First-principles data

- NaCdAs (Pnma, no. 62): HSE06+D3 computed direct gap E_g^dir 0.42 eV, density ρ 5.49 g/cc
- SrRhSn2 (Cmcm, no. 63): r2SCAN solar absorptivity of a planar surface 47 %, plasmonic figure of merit −ε′/ε″ at 532 nm 0.00, 532 nm reflectivity 40 %, daylight transmittance at a film thickness of 10 nm 40 %, polarised reflectance contrast ΔR at 532 nm 1 points
- CaSnO3 (Pnma, no. 62): r2SCAN density ρ 5.55 g/cc, decomposition energy ΔE_d (compound minus competing phases) -24 meV per atom, cohesive energy 5.27 eV/atom; vs experiment: density = 5.572 g/cm³ (perovskite type, X-ray cell volume)
- Cs2CeBr6 (Fm-3m, no. 225), element: Cs: PBEsol, harmonic wavenumber of the softest Γ-point optical mode from DFT-PBEsol (negative when imaginary) 16 cm-1, highest Γ-point phonon frequency without LO-TO splitting (PBEsol) 203 cm-1, lowest phonon frequency at cell-doubling q-points (PBEsol, negative if imaginary) 18 cm-1, GGA-PBEsol frequency of the leading phonon instability (negative, 0 if absent) 0 cm-1, maximum phonon frequency (PBEsol) 220 cm-1, mean vibrational frequency calculated with the PBEsol functional 77 cm-1
- Sc4Ru7Ge6 (Im-3m, no. 229): r2SCAN cell volume per atom 16 Å3/atom
- Li2Al (Cmcm, no. 63): r2SCAN smallest principal plasma frequency ħω_p 3.41 eV, solar absorptivity of a planar surface 44 %, plasmonic figure of merit −ε′/ε″ at 300 nm 1.26, 300 nm reflectivity 68 %, daylight transmittance at a film thickness of 10 nm 20 %
- Sc2Ru3Si (P63/mmc): r2SCAN ΔE_f -0.6 eV/atom
- YbSc2 (I4/mmm, no. 139): r2SCAN largest site-resolved magnetic moment 0.19 Bohr magnetons, saturation magnetisation μ_0M_s 0.06 T, abs(P(E_F)) 32 %, energetic preference for ferromagnetism over the lowest-lying alternative ordering 4.5 meV per magnetic atom